DFT results

BaTaN2 (space group Cmce) / DFT (r2SCAN) / electronic band gap at the r2SCAN level without SOC: 0.14 eV
KCeAuS3 (space group Cmcm) / DFT (r2SCAN) / electronic band gap at the r2SCAN level without SOC: 0.97 eV
C28H36S2 (space group P-1) / DFT (r2SCAN) / electronic band gap at the r2SCAN level without SOC: 2.89 eV
SnAs2Te4 (space group R-3m) / DFT (r2SCAN) / electronic band gap at the r2SCAN level without SOC: 0.26 eV
ordered AlAs0.5P0.5 (space group P-4m2) / DFT (r2SCAN) / electronic band gap at the r2SCAN level without SOC: 1.59 eV
Fr2GeF6 (space group P-3m1) / DFT (r2SCAN) / electronic band gap at the r2SCAN level without SOC: 6.88 eV
BaMg5Sb4 (space group P-3m1) / DFT (r2SCAN) / electronic band gap at the r2SCAN level without SOC: 0.74 eV
V9O21(PO4) (space group I-4) / DFT (r2SCAN) / electronic band gap at the r2SCAN level without SOC: 1.05 eV
Sr2MgUO6 (space group P21/c) / DFT (r2SCAN) / electronic band gap at the r2SCAN level without SOC: 2.38 eV
Ti2CoRhSb2 (space group Pm) / DFT (r2SCAN) / electronic band gap at the r2SCAN level without SOC: 0.85 eV
C10H16N10OS2 (space group P-1) / DFT (r2SCAN) / electronic band gap at the r2SCAN level without SOC: 2.42 eV
C9H18ClN (space group P21) / DFT (r2SCAN) / electronic band gap at the r2SCAN level without SOC: 5.84 eV
Al2SeS2 (space group I41md) / DFT (r2SCAN) / electronic band gap at the r2SCAN level without SOC: 3.33 eV
AgInZrS4 (space group Imma) / DFT (r2SCAN) / electronic band gap at the r2SCAN level without SOC: 0.91 eV
Rb2CaThO4 (space group P2/m) / DFT (r2SCAN) / electronic band gap at the r2SCAN level without SOC: 3.65 eV
Cs2ThW3O12 (space group R-3m) / DFT (r2SCAN) / electronic band gap at the r2SCAN level without SOC: 2.53 eV